Q: What does DFT-HSE06 give for a Si_i center in delta-SrSiO3 (remark: further charges may be stable)?
A: The charge-state transition level (-/2-) referenced to the VBM is 5.59 eV and the charge-state transition level (-/2-) under the CBM is 0.60 eV.

Task: estimate the DFT-HSE06 result for Y on Cu's site in BaYCuSe3 (Cmcm) (remark: further charges may be stable).
Answer: charge-state transition level (2+/+) referenced to the VBM 1.63 eV, charge-state transition level (2+/+) under the CBM 0.15 eV, charge-state transition level (+/0) referenced to the VBM 1.74 eV and charge-state transition level (+/0) under the CBM 0.04 eV

Task: estimate the DFT-HSE06 result for a Va_N-Al_B pair in h-BN (remark: Al_B–v_N(-1) has rearranged away from the named sites).
Answer: charge-state transition level (0/-) referenced to the VBM 3.98 eV and charge-state transition level (0/-) under the CBM 1.58 eV

Q: What does DFT-HSE06 give for a Sc_Al-Sc_Al pair in AlN?
A: The charge-state transition level (0/-) referenced to the VBM is 5.23 eV and the charge-state transition level (0/-) under the CBM is 0.37 eV.

Q: What does r2SCAN with HSE06 band edges give for a Si_Ga center in AgHg2GaS4 (I-42m, no. 121)?
A: The charge-state transition level (+/0) referenced to the VBM is 1.18 eV and the charge-state transition level (+/0) under the CBM is 0.01 eV.

Task: estimate the DD-RSH-CAM result for a Mn_Sn center in AgSnO(AsO4) (C2/c, no. 15) (remark: further charges may be stable).
Answer: charge-state transition level (0/-) referenced to the VBM 0.79 eV and charge-state transition level (0/-) under the CBM 3.17 eV

Q: What does r2SCAN with HSE06 band edges give for an In_Sn center in In2SnO5 (Cmcm, no. 63)?
A: The charge-state transition level (2+/+) referenced to the VBM is 0.48 eV, the charge-state transition level (2+/+) under the CBM is 2.44 eV, the charge-state transition level (0/-) referenced to the VBM is 1.27 eV and the charge-state transition level (0/-) under the CBM is 1.65 eV.

Task: estimate the DFT-HSE06 result for a Ta_i center in Bi3TaO7 (P-1, no. 2).
Answer: charge-state transition level (5+/4+) referenced to the VBM 2.45 eV, charge-state transition level (5+/4+) under the CBM 1.28 eV, charge-state transition level (4+/3+) referenced to the VBM 2.56 eV, charge-state transition level (4+/3+) under the CBM 1.17 eV, charge-state transition level (3+/+) referenced to the VBM 2.56 eV and charge-state transition level (3+/+) under the CBM 1.16 eV

Task: estimate the r2SCAN+rVV10 with HSE06 band edges result for Sb on Al's site in InAl3Sb4 (P-43m).
Answer: charge-state transition level (2+/+) referenced to the VBM 0.40 eV, charge-state transition level (2+/+) under the CBM 1.10 eV, charge-state transition level (+/0) referenced to the VBM 0.81 eV and charge-state transition level (+/0) under the CBM 0.70 eV

Q: What does DFT-HSE06 give for an Al_Sn center in Cu2CdSnTe4 (I-42m, no. 121)?
A: The charge-state transition level (0/-) referenced to the VBM is 0.04 eV and the charge-state transition level (0/-) under the CBM is 0.67 eV.

Task: estimate the DD-RSH-CAM result for a P_Si center in La2Si2O7 (P1, no. 1) (site at 0.46 0.87 0.05, multiplicity 1, Wyckoff letter a).
Answer: charge-state transition level (+/-) referenced to the VBM 6.36 eV and charge-state transition level (+/-) under the CBM 1.50 eV

Task: estimate the r2SCAN with HSE06 band edges result for a Mg_Cu center in Cu3VTe3S (R3m, no. 160) (remark: further charges may be stable).
Answer: charge-state transition level (+/0) referenced to the VBM 0.29 eV and charge-state transition level (+/0) under the CBM 0.76 eV

Q: What does r2SCAN with HSE06 band edges give for a Si_P center in arsenopyrite-type RhP2 (P2_1/c, no. 14) (at (0.17, 0.12, 0.81) on a 4e lattice site)?
A: The charge-state transition level (0/-) referenced to the VBM is 0.01 eV and the charge-state transition level (0/-) under the CBM is 0.81 eV.

Task: estimate the DFT-HSE06 result for Fe on Ga's site next to interstitial N in wurtzite GaN (P63mc).
Answer: charge-state transition level (2+/+) referenced to the VBM 0.28 eV, charge-state transition level (2+/+) under the CBM 2.92 eV, charge-state transition level (+/0) referenced to the VBM 1.58 eV, charge-state transition level (+/0) under the CBM 1.61 eV, charge-state transition level (0/-) referenced to the VBM 2.60 eV and charge-state transition level (0/-) under the CBM 0.60 eV

Task: estimate the DFT-HSE06 result for a Li_Cd center in MgHgCd2Se4 (I-42m, no. 121) (remark: further charges may be stable).
Answer: charge-state transition level (+/-) referenced to the VBM 0.29 eV and charge-state transition level (+/-) under the CBM 1.32 eV

Task: estimate the DFT-HSE06 result for a Cu_Zn center in ZnO.
Answer: charge-state transition level (+/0) referenced to the VBM 0.20 eV and charge-state transition level (+/0) under the CBM 2.33 eV

Q: What does DFT-HSE06 give for a Fe_Ta center in Sr3Ta6Si4O26 (P-62m, no. 189) (remark: further charges may be stable)?
A: The charge-state transition level (2+/0) referenced to the VBM is 0.88 eV, the charge-state transition level (2+/0) under the CBM is 3.83 eV, the charge-state transition level (0/-) referenced to the VBM is 0.94 eV, the charge-state transition level (0/-) under the CBM is 3.77 eV, the charge-state transition level (-/2-) referenced to the VBM is 1.24 eV and the charge-state transition level (-/2-) under the CBM is 3.47 eV.

Q: What does DFT-HSE06 give for a Li_Ca center in wollastonite (CaSiO3) (P-1, no. 2) (2i Wyckoff site with reduced coordinates (0.03, 0.25, 0.01)) (remark: further charges may be stable)?
A: The charge-state transition level (0/-) referenced to the VBM is 1.03 eV and the charge-state transition level (0/-) under the CBM is 5.63 eV.

Task: estimate the r2SCAN+rVV10 with HSE06 band edges result for a K_i center in K2Te (Fm-3m, no. 225).
Answer: charge-state transition level (+/0) referenced to the VBM 2.85 eV and charge-state transition level (+/0) under the CBM 0.14 eV

Task: estimate the DFT-HSE06 result for N on Te's site in AgCuGa2Te2Se2 (C2).
Answer: charge-state transition level (0/-) referenced to the VBM 0.04 eV and charge-state transition level (0/-) under the CBM 1.15 eV

Q: What does r2SCAN+rVV10 with HSE06 band edges give for a Te_Cd center in HgCdTe2 (P3m1, no. 156) (remark: further charges may be stable)?
A: The charge-state transition level (+/0) referenced to the VBM is 0.18 eV and the charge-state transition level (+/0) under the CBM is 0.44 eV.

Task: estimate the DFT-HSE06 result for a Cl_O center in TmMoO4F (C2/m, no. 12) (4i Wyckoff site with reduced coordinates (0.26, 0, 0.45)) (remark: 4f levels left out).
Answer: charge-state transition level (+/0) referenced to the VBM 3.46 eV and charge-state transition level (+/0) under the CBM 1.76 eV

Task: estimate the r2SCAN with HSE06 band edges result for a Sr_Ag center in BaAg2S2 (P-3m1, no. 164).
Answer: charge-state transition level (+/0) referenced to the VBM 1.95 eV and charge-state transition level (+/0) under the CBM 0.01 eV

Task: estimate the DD-RSH-CAM result for a Mg_Y center in La3YO6 (Ia-3, no. 206) (remark: further charges may be stable).
Answer: charge-state transition level (2+/+) referenced to the VBM 1.76 eV, charge-state transition level (2+/+) under the CBM 4.11 eV, charge-state transition level (+/-) referenced to the VBM 2.05 eV and charge-state transition level (+/-) under the CBM 3.81 eV